| Crystal | Symmetry | Case | Functional | Remark | Result |
|---|---|---|---|---|---|
| RuCl2(CO)3 adsorbed on O-precovered Ru(0001) with 7.9 O atoms per nm² | - | in-plane cell area 1.02 nm² | rev-vdW-DF2 | - | shortest Ru-Ru bond length at the adsorbate/surface interface 2.62 angstrom; d_min(C–Ru), adsorbate C to surface Ru 2.21 angstrom; d_min(Cl–Ru), adsorbate Cl to surface Ru 2.48 angstrom; d_max(Ru-C) within the adsorbate 1.97 angstrom; d_max(C-O) within the adsorbate 1.17 angstrom; intra-adsorbate Ru–Cl bond length 2.61 angstrom |
| Ruddlesden-Popper Sr5Ti4O13 with 1 Al for Ti and 1 Nb for Ti in 2 formula units | - | lowest arrangement found, stress-free, space group C2, the ideal Ruddlesden-Popper cell's axes a ≤ b | PBEsol on r²SCAN+rVV10 geometries | this method missed its lab check | ε∞ along a 5.50; ε^∞_bb 5.50; high-frequency dielectric constant along c 5.27 |
| Mo3Al | Pm-3n | W migration by the vacancy mechanism, on Mo's site, paired with a vacancy of Mo | RPBE on r²SCAN geometries | not checked against measurements; activation energies built on it missed their lab check | migration energy along [100] 3.27 eV; upper bound on the barrier to 3D long-range migration, Em 3.33 eV; E_saddle,max (solute hops) − E_min (solute–vacancy pair) 3.29 eV |
| Ni(CH2CHCH2)2 adsorbed on (110)-oriented, Al/Ni-terminated NiAl after prior adsorption of 6.4 CH3 per nm² | - | in-plane cell area 0.94 nm² | RPBE//rev-vdW-DF2 | the same calculation in rev-vdW-DF2 missed its lab check on clean surfaces | adsorption energy E_ads (negative = bound) 0.34 eV |
| amorphous In-Zn oxide (In:Zn = 2:1) | - | In atom (bonded to 6 O at 2.17 to 2.42 Å), defect-free, quenched sample 7 | r2SCAN | such values missed their lab check, which had only other elements; a learned potential made the glass | ¹¹⁵In NQCC (C_Q) -155 MHz; EFG asymmetry parameter η 0.69 |
| aqueous cleavage of the Ge-Ge bond of GeH3-GeH3 (a cluster model of germanium) by HF2⁻ with NH4⁺ | - | 3 more explicit waters, c(etchant) = 1 mol/L, etchant preassembled, direct reaction with no adduct, alternative to the lowest route found | LC-ωPBE-D3(BJ)/SMD//B3LYP-D4 | this method missed its lab check; rough, as a constrained structure stands in for a saddle; ωB97M-V's barriers for Ge and SiGe are far above those from measured etch rates | maximum Gibbs energy rise from the reactants or any minimum to a later transition state at 25 °C 167.5 kJ/mol |
| zinc-blende AlAs | - | defect pair of a silicon-for-aluminum substitution and a beryllium-for-aluminum substitution, charge 0, atom: As with 1 Be at 2.35 Å, 1 Si at 2.38 Å and 2 Al at 2.49 Å, 2.4 Å from the defect | r²SCAN ΔSCF | such values missed their lab check; one k-point can split like atoms by about 0.3 eV | binding-energy shift of the As 3d photoemission peak from its position in the defect-free material 0.23 eV; initial-state component of the arsenic 3d XPS chemical shift, referenced to the defect-free host 0.29 eV; final-state contribution to the As 3d core-level shift relative to the perfect crystal -0.06 eV |
| HfZrO4 | Pc | F on O's site next to Ga on Hf's site, polar orthorhombic phase, Hf and Zr in alternate (001) planes, charge -1, spin 1/2, on the O site with 2 Hf and 1 Zr at a mean 2.11 Å, about C1 symmetry, nucleus: O with 2 Zr at 2.07 to 2.14 Å and 1 Hf at 2.10 Å, 2.77 Å from the atom with the most spin | r²SCAN on HSE06 geometries | this charge is never the stable one | oxygen-17 quadrupole coupling constant (QCC) 1.17 MHz; spin-up minus spin-down electron count in the atom's Voronoi cell 0.049 electrons |
| cubic GaAs | - | defect pair of a silicon-for-arsenic substitution and gallium on the arsenic site, charge 0, spin 1/2, about C1 symmetry, nucleus: Si with 4 Ga at 2.36 to 2.45 Å, part of the defect, 4.09 Å from the atom with the most spin | r²SCAN on HSE06 geometries | sensitive to the k-mesh; the isotropic part lacks core polarization | ²⁹Si isotropic hyperfine coupling constant -1.30 MHz; A_dip(²⁹Si) (A∥ = A_iso + 2A_dip) -1.44 MHz |
| beta-Ga2O3 | C2/m | Rh on Ga's site, charge +1, spin 1/2, on the Ga site with 6 O at a mean 2.00 Å, about Cs symmetry, nucleus: Ga with 4 O at 1.82 to 1.90 Å, 3.34 Å from the atom with the most spin | r²SCAN on HSE06 geometries | - | ⁶⁹Ga nuclear quadrupole coupling eQV_zz/h 20.1 MHz; spin-up minus spin-down electron count in the atom's Voronoi cell 0.004 electrons |
| non-crystalline Ga-Zn oxide of metal composition Ga:Zn = 5:1 | - | metal with a share of the trapped electrons at an O vacancy holding one H (charge -1; with two electrons trapped on metals) | LAK on r²SCAN geometries | such values missed their lab check; a learned potential made the glass; some sites include a lasting rearrangement of the glass | arithmetic mean of the unsigned ⁷¹Ga quadrupole couplings C_Q (eQV_zz/h) at 52 such gallium sites 25.1 MHz; ⁷¹Ga QCC magnitude (C_Q), min. of 52 sites where the metal is Ga 13.8 MHz; maximum absolute ⁷¹Ga quadrupolar coupling constant C_Q among 52 sites where that atom is Ga 40.2 MHz; 1σ spread in the absolute ⁷¹Ga quadrupole coupling constant C_Q across 52 sites where the atom is Ga 6.1 MHz; mean absolute ⁷¹Ga quadrupolar coupling constant C_Q for the 38 GaO_3 sites 25.7 MHz; mean absolute ⁷¹Ga quadrupolar coupling constant C_Q for the 7 GaO_3H_1 sites 26.3 MHz |
| anatase TiO2 supercell of 16 formula units with 1 Er substituting for Ti and 1 F for O | - | lowest-energy arrangement found, σ = 0, space group Pm, anatase reference axes with a ≤ b, monodomain at 0 K, constant strain | r²SCAN+rVV10 with PBEsol's Born charges and ε∞ | this method missed its lab check; functionals disagree on whether it's polar; seems to include a switch that may be irreversible; the cell is polar, so this may be a frozen ferroelectric's response | ΔD/(ε0 ΔE) along b between E = ±1 MV/cm 85.6; change in b-axis polarization from 0 to 1 MV/cm, for the stiffer sign of the field 5.51 μC cm⁻²; volumetric capacitive energy density at 1 MV cm⁻¹ along b, for the field sign giving the smaller induced polarization 2.68 J/cm³; induced dipole moment per unit volume at 1 MV/cm along the dielectrically softer sense of b 9.48 μC cm⁻²; energy stored per unit volume in a 1 MV/cm field along the softer of the ±b directions 2.94 J/cm³ |
| cubic Ir | Fm-3m, no. 225 | cleavage along a (111) plane decorated with F interstitials, F coverage 3.91 atoms nm⁻² or 1 per 4 primitive 1×1 cells, no net cell charge, cleavage through a 2.22 Å interlayer gap | PBEsol on rescaled r²SCAN geometries | not checked against measurements; may be of another magnetic state | segregation energy per F atom from the bulk to the relaxed fracture surface (negative for an embrittler) -7.06 eV; relative change in relaxed cleavage energy compared with the pristine crystal -83.6 %; Griffith work of fracture after relaxation (both fracture surfaces together) 0.873 J/m2 |
| outward transport of fluorine atoms at the NiSi2 (111) facet terminated by silicon | - | F coverage 5.9 atoms/nm² (3 per cell), most weakly bound atom moving from its most stable subsurface site (depth ≤ 2.58 Å) to its most stable surface site, the rest staying adsorbed | RPBE + harmonic transition-state theory on rescaled rev-vdW-DF2 geometries and vibrations | not checked against measurements; a whole plane shifted sideways, so it may depend on the slab's size; the saddle leads to a state with another adatom moved | log₁₀[k(200 °C)/s⁻¹] 3.3; log₁₀[k(300 °C)/s⁻¹] 4.9; log₁₀[k(400 °C)/s⁻¹] 6.0 |
| chlorine interstitial defect in a-In-Ga-O, In/Ga = 1/2 | - | site average, EF at the conduction-band edge, referenced to ½Cl2 | r2SCAN | a learned potential made the glass; not checked against measurements | E_form, charge state -1 -0.70 eV |
| gas-phase abstraction Ni(Me-amd)2 + CH3 → Ni(CH3NC(CH2)NCH3)(Me-amd) + CH4 | - | Me-amd: N,N'-dimethylacetamidinate | r²SCAN-D4//ωB97X-D3(BJ) | the same calculation in ωB97M-V missed its lab check on activation energies | enthalpic barrier at 298 K from infinitely separated reactants along the doublet reaction path 20.0 kJ/mol |